In2O5Ta (Cmmm) by DFT-r2SCAN => formation energy from the elements -2.24 eV per atom
BCCrV (Cmcm) by DFT-r2SCAN => total magnetic moment per atom 0.00 μB per atom
MgO25Ti14 (P1) by r2SCAN+U => volumetric mass density 3.86 g/cm³, decomposition energy (negative if stable) -1 meV/atom
Mn2N5Ti3 (Immm) by DFT-r2SCAN => formation energy from the elements -1.39 eV per atom
MgCoN (Pnma) by DFT-PBEsol => V/N 10.5 Å^3/atom
AlCr7O12 (R3) by r2SCAN+U => bulk elastic modulus 236 GPa
BaAlO2(O2) (P-3m1) by DFT-r2SCAN (remark: the magnetic order is undecided) => largest site-resolved magnetic moment 0.24 μB, volume magnetization μ0M 0.16 T, abs(P(EF)) 100 %, energetic preference for ferromagnetism over the lowest-lying alternative ordering 4 meV per magnetic atom
K2Ti5Se8 (P2/m) by DFT-r2SCAN => formation energy from the elements -1.38 eV per atom
Cl2Li4O (I4/mmm) by DFT-HSE06 => calculated minimum direct band gap 7.11 eV
Ge3Sb4 (Pm) by r2SCAN+rVV10 => V/N 27.8 Å^3/atom
CInNi (P42/mmc) by DFT-r2SCAN => formation energy from the elements 0.72 eV per atom
MgO6SnZr2 (Pc) by r2SCAN+rVV10 => volumetric mass density 5.57 g/cm³, decomposition energy (negative if stable) 71 meV/atom, E_coh 6.54 eV per atom
Al2V3O6 (Fddd) by r2SCAN+U => bulk elastic modulus 177 GPa
Nb7Ge (Cmcm) by DFT-r2SCAN => formation energy from the elements -0.13 eV per atom
N6Zr5 (Cmcm), (130) face by DFT-r2SCAN => specific surface energy 1.64 J m⁻²
O6RaSnW (P312) by DFT-r2SCAN => calculated bandgap 2.78 eV
As2CaS6Si (P1) by DFT-r2SCAN => calculated bandgap 2.12 eV
I6K2Sn (I4/m) by r2SCAN+rVV10 => formation energy from the elements -0.97 eV per atom
As2Au2CaSr (Pnnm) by HSE06 with spin-orbit coupling => HSE06+SOC band gap 0.00 eV, signed inversion gap at the HSE06 level (positive if normal, negative if inverted) -0.69 eV
PS4Sc (P21/c) by diffusion Monte Carlo on cohesion (with LDA's fixed nodes, against r2SCAN+rVV10) => change in cohesive energy on going from DFT to diffusion QMC -0.21 eV per atom
AgHfSn2 (C2) by DFT-r2SCAN => formation energy from the elements -0.16 eV per atom
Bi4CaFr4Sr3 (P4/nmm) by r2SCAN+rVV10 => shear modulus μ 7 GPa, Young's modulus (Y) 19 GPa
F3P (P212121) by r2SCAN+rVV10 => volumetric mass density 2.33 g/cm³, E_coh 4.06 eV per atom
C3Sc4 (I-43d), (211) face by DFT-r2SCAN (remark: may be polar) => specific surface energy 1.96 J m⁻²